Calculated properties

K₈NaAg₇Bi₈Cl₄₀ (space group C2) / HSEsol / net magnetic moment 0.0 μB per atom
calcite-type GaBO₃ / HSE06, of the electrons alone, at long wavelengths / refractive index 1.832 / birefringence 0.088
Ag₂CdSiSe₃S (space group Cm) / evGW0 from r2SCAN / least direct gap by evGW0 1.91 eV
wilkmanite (Ni3Se4) (space group C2/m), (100) surface, no spin / RPBE / surface energy 0.2 J/m²
HoPd₂Al₃ (space group P6/mmm), (101̄0) facet, slab: large / r2SCAN / adsorption energy of CO by r2SCAN -1.95 eV
TaNi6Ga (space group P4/mmm), (113) surface, no spin / PBEsol / work function 4.8 eV
corundum-type Mg₄Ta₂O₉ / QSGW / least direct gap by QSGW 8.22 eV
AlVO₃ (space group R3c) / r2SCAN+U / largest atomic moment 1.56 μB / magnetisation 0.50 T / lead of parallel spins over the best other order 8 meV per magnetic atom
Hg₂Cd₂ZnSe₅ (space group I4̄m2) / r2SCAN+rVV10 / volume 27 Å³ per atom
Ti3Co2 (space group P4/mmm) / r2SCAN / density 6.17 g/cm³ / energy above competing phases 16 meV/atom / cohesive energy 5.01 eV/atom / states at Fermi level 0.71 per eV per atom
L12 ScIr₃ / r2SCAN+rVV10 / bulk modulus 274 GPa
CaNiGa₆ (space group P4/mmm), (001) facet, slab: large / RPBE (remark: relaxed again to a volume 8% larger than its try's) / adsorption energy of CO by RPBE -0.382 eV